| Compound | Symmetry | Method | Theoretical band gap [eV] |
|---|---|---|---|
| Cu₂Au₃Sn | No. 1 | r2SCAN | 0.00 |